[HSE] Pt₂W(0 0 1) slab in Cmcm, slab thickness = 11.3 Å: density of electronic states g(E) within roughly 0.2 eV on either side of the Fermi level = 0.352 states/eV per atom
[r²SCAN] Ag7Al in Pmmm, Pb substituting for Ag (site 3 of 4), 1 in 28: a-axis lattice constant = 2.921 angstrom, unit-cell parameter b = 5.823 angstrom, cell parameter along the c axis = 8.162 angstrom, average nearest-neighbor distance at the 12-coordinate dopant site = 2.986 angstrom, per-atom volume change ΔV/V_0 = 2.037 %
[r²SCAN] alpha-cristobalite-type BeF₂, Cl substitutional on F (Cl_F), 1 in every 16 substituted: substitutional energy = 2.92 eV
[HSE] chalcopyrite As₂SnZn, Ir substitutional on Sn (Ir_Sn), dopant: Ir, 10%: calculated largest energy gap near the Fermi level = 0.637 eV, calculated gap between the highest occupied and lowest unoccupied levels = 0.000 eV; vs experimental value: undoped As2SnZn (I-42d): band gap = 0.73 eV
[GGA-PBEsol] SrPt2CuSi2 in P-3m1, As substituting for Si, 1 in 8 (remark: doubtful: it relaxed to a cell whose proportions differ from the given one's by over 8%): density of electronic states g(E) within roughly 0.4 eV on either side of the Fermi level = 0.368 states/eV per atom
[r²SCAN] AsBa₄Br₅(1 0 0) slab in Immm, slab thickness = 9.7 Å: calculated VBM–CBM gap = 1.40 eV
[GGA-PBEsol] LaRh₂Zn₃ in P6/mmm, neutral Rh vacancy (V_Rh), calculated in a cell of 36 atoms: density of electronic states g(E) within roughly 0.4 eV on either side of the Fermi level = 0.543 states/eV per atom
[DFT-LDA] In₂Mg₃Pt₃ in P6₃/mcm, neutral Ne interstitial defect (Neᵢ), calculated in a cell of 32 atoms: density of electronic states g(E) within roughly 0.4 eV on either side of the Fermi level = 0.341 states/eV per atom
[HSE] SnTi₂ in I4/mmm: calculated VBM–CBM gap = 0.00 eV
[HSE12] PbFCl-type FNdS(1 0 0) slab, slab thickness = 3.9 Å: net magnetic moment μ = 1.00 μ_B/atom
[PET-OMAD-S (machine-learned potential)] Ga₂SrZn(1 1 0) slab in Cmcm, slab thickness = 8.5 Å: γ_surf = 0.71 J/m2
[PBE0-1/3] Cd₂Hg₃S₂Te₃ in Cm: calculated VBM–CBM gap = 0.54 eV
[GGA-PBEsol] AgCu₅Ni₂(1 1 0) slab in Pmm2, slab thickness = 10.4 Å: work function Φ = 4.98 eV
[r²SCAN+rVV10] Al₂Co₂Ti in I4mm: density of electronic states g(E) within roughly 0.2 eV on either side of the Fermi level = 0.685 states/eV per atom
[r²SCAN] Sc3SiC in Pm-3m, Sn substituting for Si, 1 in 8: density of electronic states g(E) within roughly 0.4 eV on either side of the Fermi level = 0.420 states/eV per atom
[r²SCAN] B2 CoAl in Pm-3m, Mn substituting for Al, 3.12% Mn: density of electronic states g(E) within roughly 0.4 eV on either side of the Fermi level = 0.342 states/eV per atom, degree of spin polarisation around E_F = 17.42 %, total spin moment per cell = 6.411 Bohr magnetons, largest atomic spin magnetic moment = 3.456 Bohr magnetons